Computed values

Task: estimate the r²SCAN+rVV10 on rescaled r²SCAN geometries result for N trapped at a vacancy of C in Mo2C (Pbcn) (N next to 6 Mo) (remark: not checked against measurements; the lowest interstitial has a host atom off its site, which may take a high barrier to reach; in the undisturbed crystal it would dissolve less, bind to vacancies more strongly and perhaps move faster).
Answer: interstitial N–vacancy binding energy without zero-point correction (positive = attractive) 2.06 eV and trapping energy of interstitial nitrogen at the vacancy (positive if trapping is favourable, including r2SCAN zero-point energy) 2.05 eV